First-principles data

Q: What does r2SCAN+SOC give for InGaP2 in No. 166 (remark: doubtful: it includes the strain energy of another functional's geometry)?
A: The formation enthalpy is -0.05 eV/atom.